Within PET-MAD-S 1.6 (machine-learned potential), ordered Ba₂Sb₀.₇₅P₀.₂₅ in #38 (remark: doubtful: the cell and its end members may not have kept one structure) is found to have a mixing energy relative to Ba₂Sb and Ba₂P in the I4/mmm structure of 14.32 meV atom⁻¹.